formula  space group  case  observed  functional  remark  result
α-quartz germania(0001) surface  -  5.8 Å film  bulk GeO2 (hexagonal, quartz type, P3121): band gap = 6.6 eV  hybrid DFT (HSE06)  -  calculated electronic band gap 3.48 eV
ordered InTe₀.₅Se₀.₅  Pmn2₁  neutral selenium-on-tellurium antisite (site 1 of 2), 32-atom cell  -  r2SCAN+rVV10  -  calculated largest eigenvalue gap in the neighborhood of the Fermi level 0.648 eV; calculated E_LUMO − E_HOMO 0.648 eV
HfSe  P-6m2  (11-20) surface, 8.7 Å film  -  DFT (r2SCAN)  -  density of electronic states g(E) within roughly 0.2 eV on either side of the Fermi level 0.502 states/eV per atom
zinc metasilicate  Imm2  nitrogen-for-oxygen substitution (site 3 of 4), 1 in 30  -  HSE06@PBE  -  calculated E_LUMO − E_HOMO 2.588 eV; net μ_spin per cell 1 μB; largest atomic spin magnetic moment 0.252 μB
WTi₃O₈  Cmmm  vanadium-for-titanium substitution (site 1 of 2), 1 in 6  -  DFT-PBE  -  density of electronic states g(E) within roughly 0.4 eV on either side of the Fermi level 0.454 states/eV per atom; spin polarisation in the vicinity of the Fermi level 30.18 %; net μ_spin per cell 3.426 μB
ZrWS2  Pmm2  -  -  PET-OMat-S (machine-learned potential)  -  enthalpy of formation -0.72 eV per atom
Si₂CGe(11-20) surface  R3m  6.9 Å film  -  MACE-MPA-0 (machine-learned potential)  -  E_surf 0.73 J/m²
ordered CdS₀.₈Se₀.₂(11-20) surface  R3m  8.3 Å film  -  DFT-PBEsol  -  electron affinity 4.34 eV
Ga₂PN  P-4m2  -  -  DFT-PBEsol  -  ΔE_mix vs. F-43m GaN and F-43m GaP 223.5 meV per atom
ordered Hf₀.₅Zr₀.₅O₂(110) surface  I4₁/a  3.5 Å film  -  DFT (LDA)  -  ionization potential (IP) 6.33 eV
CdZnO2  R3m  (11-20) surface, 5.0 Å film  -  DFT-PBEsol  -  E_surf 0.83 J/m²
In2GaAlN4  P3m1  -  -  DFT-PBE  -  unit-cell parameter a 3.367 Å; c-axis length 11.06 Å
PtNiSi₂  Pmc2₁  -  -  AM05  -  density of electronic states g(E) within roughly 0.2 eV on either side of the Fermi level 0.232 states/eV per atom
Sn₅Ge  P1  antimony-for-tin substitution (site 8 of 10), 1 in 20  -  DFT (r2SCAN)  doubtful: it includes the strain energy of another functional's geometry  substitutional energy 0.25 eV
ordered Ga₀.₂₅Sc₀.₇₅N  P-43m  neutral interstitial fluorine, 32-atom cell  -  DFT (r2SCAN)  -  net μ_spin per cell 1 μB; largest atomic spin magnetic moment 0.127 μB
WMoCuAl5  P4/mmm  -  -  DFT-PBE  -  density of electronic states g(E) within roughly 0.4 eV on either side of the Fermi level 0.186 states/eV per atom
Hg3STe2  P3m1  (11-20) surface, 8.9 Å film  -  HSE06+D3(BJ)  doubtful: the cells may differ in a second way, such as a distortion that only some of them made, so their differences needn't come from the stated change  ionization potential (IP) 5.52 eV
ordered MoSe₁.₅Te₀.₅  Pmm2  -  -  DFT (LDA)  doubtful: it includes the strain energy of another functional's geometry  enthalpy of formation -0.61 eV per atom
TlIn₂P₃  P3m1  -  -  DFT-PBEsol  -  cell volume per atom 26.0 Å^3/atom
Ta₂VC₃(100) surface  Immm  9.2 Å film  -  DFT-PBEsol  -  average distance from each atom to its closest neighbor 2.089 Å; distance between the top and bottom atomic planes of the slab 7.771 Å; minimum distance between any two atoms 1.941 Å
CsCl  -  (001) film, about 14 Å thick, with Ag for the outermost Cs  -  optB88-vdW  -  calculated direct band gap 2.268 eV
ordered Sc₀.₇₅In₀.₂₅N(100) surface  I4/mmm  9.0 Å film  -  AM05  -  ionization potential (IP) 3.70 eV
NiWO4  P2/c  (001) surface, 7.3 Å film  -  DFT-PBEsol  not the ground state  ionization potential (IP) 6.26 eV
TaWSe₄  Pmmn  sheet, 2 layers  -  DFT (LDA)  -  electron work function 5.61 eV
Na₂TaNbO₆  R3  manganese-for-sodium substitution (site 2 of 2), 1 in 6  -  DFT-PBE  -  unit-cell parameter a 5.504 Å; c-axis length 13.83 Å; ⟨d⟩ from the doped site to its 6 NNs 2.302 Å; atomic volume change ΔΩ/Ω0 -1.416 %
ordered CdS₀.₇₅Se₀.₂₅(010) surface  Cm  10.6 Å film  -  DFT (LDA)  -  electron affinity 4.74 eV
Al6PAs3Sb2  P1  Se substituting for As (site 3 of 3), 1 in 9  -  DFT-PBE  -  unit-cell parameter a 4.139 Å; cell parameter along the b axis 8.328 Å; c-axis length 9.218 Å; ⟨d⟩ from the doped site to its 4 NNs 2.606 Å; atomic volume change ΔΩ/Ω0 0.175 %
YNi2B2C  I4/mmm  (100) surface, 5.3 Å film  -  PET-MAD-S 1.6 (machine-learned potential)  -  E_surf 2.31 J/m²
Au₂CuSn₃  P-3m1  silver-for-gold substitution (next to 2 Cu and 6 Sn), 25% Ag  -  optB88-vdW  -  density of electronic states g(E) within roughly 0.4 eV on either side of the Fermi level 0.346 states/eV per atom
MoGeSi  I4mm  (100) surface, 8.1 Å film  -  DFT-PBEsol  -  E_surf 2.55 J/m²
Nb4CrN5  I4/mmm  (001) surface, 11.0 Å film  -  DFT-PBEsol  not the ground state; doubtful  E_surf 1.25 J/m²
scandium aluminate(11-20) surface  R3c  5.1 Å film  -  DFT-PBE  doubtful: it includes the strain energy of another functional's geometry  E_surf 1.33 J/m²